## Si₂Zr in No. 63, vacancy-mediated migration of manganese, on Zr's site, paired with a Zr vacancy, axes c < a < b
optB86b-vdW on r2SCAN geometries results
magnetic moment of Mn (at the transition state): 2.11 μB